DFT results

Within transition-state theory on r2SCAN+rVV10, the reaction [C6H6N]* + HfCl4 → Cl* + [C6H6N]HfCl3 at a full inhibitor layer of aniline (bound by aniline + OH* → C6H6N* + H2O; 4.5 per nm²) on amorphous Al₂O₃ with 7.2 OH per 100 Å² of surface (1.11 nm² cell, gas at 10 Pa) (remark: not checked against measurements; from a constrained structure, not a true saddle; one patch of a glass that a learned potential made; the constraint may raise the top; the slab has a lower form; the true top may be higher; with estimated vibrations) is found to have an Ea(from adsorbed state, 250 °C) in the Arrhenius rate law of 2.12 eV, a log10 of the first-order pre-exponential factor for reaction of the adsorbed species in s⁻¹ at 250 °C of 12.5, a base-10 logarithm of the unimolecular rate constant from the adsorbed state in s⁻¹ at 250 °C of -7.9 and a log10 of the fraction of impinging molecules that react at 250 °C of -22.3.
Within transition-state theory on r2SCAN+rVV10, the reaction O-H* + Ru(EtCp)2 → O-Ru(EtCp)* + EtCpH (Ru(EtCp)2 = bis(ethylcyclopentadienyl)ruthenium) at a full inhibitor layer of aniline (bound by aniline + OH* → C6H6N* + H2O; 2.3 per nm²), less one molecule per cell, on hydroxylated m-ZrO₂(1̄11) surface (4.5 bridging OH/nm²) (1.33 nm² cell, gas at 10 Pa) (remark: not checked against measurements; an unconfirmed saddle; with estimated vibrations) is found to have an Ea(from adsorbed state, 250 °C) in the Arrhenius rate law of 2.31 eV, a log10 of the first-order pre-exponential factor for reaction of the adsorbed species in s⁻¹ at 250 °C of 12.5, a base-10 logarithm of the unimolecular rate constant from the adsorbed state in s⁻¹ at 250 °C of -9.8, a log10(k_rev/s⁻¹) at 250 °C of 8.7 and a log10 of the fraction of impinging molecules that react at 250 °C of -17.6.
The reaction InCp → In* + C5H5* (InCp = (cyclopentadienyl)indium) on bare TiN(100) (1.16 nm² cell, gas at 10 Pa) was studied in transition-state theory on rev-vdW-DF2//r2SCAN+rVV10 (remark: this method missed its lab check on sticking probabilities; a lower path may exist; its electronic state is in doubt), where its Ea(from adsorbed state, 250 °C) in the Arrhenius rate law equals 0.42 eV, its base-10 logarithm of the unimolecular rate constant from the adsorbed state in s⁻¹ at 250 °C equals 8.3 and its log10 of the forward rate per site in s⁻¹ at 250 °C, ignoring the reverse reaction equals 1.9.
The reaction C2F3O2* + H2O → CF3COOH + OH* at a full inhibitor layer of CF3COOH (bound by CF3COOH + NH2* → C2O2F3* + NH3; 3.4 per nm²) on a-Si₃N₄ with an areal density of 4.3 per nm² for NH₂ and 4.3 per nm² for NH (1.16 nm² cell, gas at 10 Pa) was studied in transition-state theory on r2SCAN+rVV10 (remark: this method missed its lab check on layers' densities and losses; a higher saddle may lie on the way; its edge-sharing tetrahedra may be unusually reactive; one patch of a glass that a learned potential made; the slab has a lower form), where its Ea(from adsorbed state, 250 °C) in the Arrhenius rate law equals 0.60 eV, its log10 of the first-order pre-exponential factor for reaction of the adsorbed species in s⁻¹ at 250 °C equals 10.8, its base-10 logarithm of the unimolecular rate constant from the adsorbed state in s⁻¹ at 250 °C equals 5.0, its log10(k_rev/s⁻¹) at 250 °C equals 3.4 and its log10 of the fraction of impinging molecules that react at 250 °C equals -5.3.